Task: estimate the DFT-PBEsol result for a sheet of GaIn2Sb3Te9 (remark: doubtful).
Answer: electron affinity 4.66 eV

Q: What does DFT-PBEsol give for Ni4YCsAs4 (space group C2/m)?
A: The density is 6.280 g/cm³, the mean distance to the nearest neighbour is 2.463 Å, the lattice constant a is 10.54 Å, the lattice constant b is 4.022 Å, the lattice constant c is 10.09 Å and the β of the conventional cell is 110.8 °.

Q: What does PET-OMat-S (machine-learned potential) give for Ge5C3 (space group P3m1)?
A: The elastic constant C44 is 41.21 GPa, the Poisson's ratio (Hill average) is 0.285, the Vickers hardness (empirical estimate) is 8.148 GPa, the longitudinal speed of sound in a polycrystal is 5.643 km/s, the transverse speed of sound in a polycrystal is 3.093 km/s and the elastic Debye temperature is 419.2 K.

Task: estimate the PET-OMat-S (machine-learned potential) result for SnPbSSe (space group Pmm2) (remark: without LO-TO splitting).
Answer: highest zone-center phonon frequency 158 cm-1

Q: What does HSE06@PBE give for ZnMgTe2 (space group P-4m2) (under biaxial strain of +2.4% in the (110) plane, other dimensions fixed)?
A: The theoretical smallest direct gap is 2.009 eV.

Q: What does DFT (LDA) give for AlInO3 (space group R32) (remark: doubtful)?
A: The hole mass (harmonic mean over directions) is 1.723 m_e.

Task: estimate the MACE-MPA-0 (machine-learned potential) result for NbTa3N4O4 (space group Cm) ((001) biaxial strain, ε = +3%).
Answer: volume 14.5 Å³/atom

Task: estimate the DFT-PBE result for TiSiO4 (space group F-43m) (remark: doubtful).
Answer: hole mass (harmonic mean over directions) 1.662 m_e

Task: estimate the HSE06@PBE result for a sheet of ReNbS4.
Answer: theoretical smallest direct gap 1.980 eV

Task: estimate the DFT-r2SCAN result for Zn2CoW2O8 (space group C2/c).
Answer: largest spin moment on one atom 2.600 μB

Q: What does DFT-r2SCAN give for Sc3YIn4N8 (space group P3m1) ((11-20) biaxial strain, ε = -2%)?
A: The hole mass (harmonic mean over directions) is 1.364 m_e, the energy relative to the unstrained cell is 6.179 meV/atom and the mean in-plane stress, positive in tension is -2.873 GPa.

Q: What does GLLB-SC give for ZnCd2MgTe4 (space group Pm) (4.5 GPa)?
A: The mean electron effective mass is 0.14 m_e.